First-principles data

Within hybrid DFT (HSE06), a near-interface Si dangling bond with three O back-bonds at SiO2/Si-strained Si0.5Ge0.5(001) (d_int = 3.2 Å (in a-SiO2, from interface #2)) (remark: one site in one model; shallow levels aren't counted) is found to have a charge state stable throughout the band gap of Si0.5Ge0.5 of 0.00 e.